According to r²SCAN+rVV10 with HSE06 band edges, P4<sub>2</sub>/mnm MgF<sub>2</sub>(110) on a C2/c Y<sub>2</sub>SiO<sub>5</sub>(10-1) substrate has a hole barrier from MgF<sub>2</sub> into Y<sub>2</sub>SiO<sub>5</sub> of -3.67 eV and an electron barrier from Y<sub>2</sub>SiO<sub>5</sub> into MgF<sub>2</sub> of -0.594 eV.
According to r²SCAN+rVV10 with HSE06 band edges, Fm-3m LiF(100) on a F-43m CdSe(100) substrate has a hole barrier from LiF into CdSe of -4.41 eV and an electron barrier from CdSe into LiF of 6.05 eV.
According to r²SCAN+rVV10, I-42d CuGaS<sub>2</sub>(103) on an I-42d CuBSe<sub>2</sub>(103) substrate has a work per unit area to separate the interface into two free surfaces of 1.71 J/m^2, a minimum distance across the interface d<sub>min</sub> of 1.93 Å and an interface dipole barrier of 0.479 eV.
At the r²SCAN+rVV10 with HSE06 band edges level, Pnma Ca<sub>2</sub>SiO<sub>4</sub>(010) on an Immm CsS(011) substrate shows a hole barrier from Ca<sub>2</sub>SiO<sub>4</sub> into CsS of -2.58 eV and an electron barrier from CsS into Ca<sub>2</sub>SiO<sub>4</sub> of 0.650 eV.
At the HSE06 with spin–orbit coupling level, the interface of InAs with Al<sub>0.5625</sub>Ga<sub>0.4375</sub>As<sub>0.5</sub>Sb<sub>0.5</sub>, strained to InP (001) shows an electron barrier from InAs into Al<sub>0.5625</sub>Ga<sub>0.4375</sub>As<sub>0.5</sub>Sb<sub>0.5</sub> of 1.22 eV, a hole barrier from InAs into Al<sub>0.5625</sub>Ga<sub>0.4375</sub>As<sub>0.5</sub>Sb<sub>0.5</sub> of -0.00672 eV, a computed energy gap of InAs of 0.319 eV and a computed energy gap of Al<sub>0.5625</sub>Ga<sub>0.4375</sub>As<sub>0.5</sub>Sb<sub>0.5</sub> of 1.53 eV.
At the r²SCAN+rVV10 level, Pnma YFeO<sub>3</sub>(001) on a F-43m GaN(110) substrate shows a work per unit area to separate the interface into two free surfaces of 2.51 J/m^2, a minimum distance across the interface d<sub>min</sub> of 1.84 Å and an interface dipole barrier of -1.19 eV.
At the r²SCAN level, the Nb-Co-Ir compound Nb<sub>2</sub>CoIr<sub>2</sub> (space group Cmmm, #65) shows a density of 14.11 g/cm^3, a ΔE vs. competing phases of 54 meV per atom, a cohesive energy per atom of 6.79 eV/atom and a total DOS at the Fermi energy of 0.65 per eV per atom.
At the HSE06 level, pyrochlore Tl<sub>2</sub>Ge<sub>2</sub>O<sub>7</sub> shows a computed electronic band gap of 1.33 eV.
At the r²SCAN+rVV10 with HSE06 band edges level, R-3m CdCl<sub>2</sub>(0001) on a F-43m ZnSe(111)A substrate shows a hole barrier from CdCl<sub>2</sub> into ZnSe of -3.69 eV and an electron barrier from ZnSe into CdCl<sub>2</sub> of -1.17 eV.
At the HSE06 with spin–orbit coupling level, the interface of Ge with Al<sub>0.8125</sub>In<sub>0.1875</sub>As, strained to GaAs (110) (remark: this method failed a lab check: barrier for electrons) shows an electron barrier from Ge into Al0.8125In0.1875As of 0.0894 eV.
According to r²SCAN+rVV10, Pm-3m KMgF<sub>3</sub>(100) on an I4mm BaSrTi<sub>2</sub>O<sub>6</sub>(110) [perovskite (100)] substrate has a work per unit area to separate the interface into two free surfaces of 1.87 J/m^2, a minimum distance across the interface d<sub>min</sub> of 2.00 Å and an interface dipole barrier of 1.31 eV.
According to r²SCAN+rVV10 with HSE06 band edges, Fd-3m MgSc<sub>2</sub>S<sub>4</sub>(110) on a Fd-3m Si(110) substrate has a hole barrier from MgSc<sub>2</sub>S<sub>4</sub> into Si of -1.87 eV and an electron barrier from Si into MgSc<sub>2</sub>S<sub>4</sub> of -0.377 eV.
At the r²SCAN+rVV10 with HSE06 band edges level, P63/mmc Cd(10-11) on Fm-3m CaO(100) (remark: this method failed a lab check: a barrier's change between two metals on one substrate) shows an n-SBH of 2.11 eV and a p-SBH of 3.20 eV.
According to r²SCAN+rVV10 with HSE06 band edges, I-42d ZnSnAs<sub>2</sub>(100) on a P2<sub>1</sub>2<sub>1</sub>2<sub>1</sub> As<sub>2</sub>O<sub>5</sub>(100) substrate has a hole barrier from ZnSnAs<sub>2</sub> into As<sub>2</sub>O<sub>5</sub> of 3.54 eV and an electron barrier from As<sub>2</sub>O<sub>5</sub> into ZnSnAs<sub>2</sub> of 0.398 eV.
According to r²SCAN+rVV10, R-3c InF<sub>3</sub>(01-12) on a P-3m1 Ba<sub>5</sub>Ta<sub>4</sub>O<sub>15</sub>(0001) substrate has a work per unit area to separate the interface into two free surfaces of 0.298 J/m^2, a minimum distance across the interface d<sub>min</sub> of 2.78 Å and an interface dipole barrier of -0.111 eV.
At the r²SCAN+rVV10 level, Fm-3m TiC(100) on Pm-3m BaSnO3(100), fit 2 (remark: this method failed a lab check: work of separation) shows a work per unit area to separate the interface into two free surfaces of 1.29 J/m^2.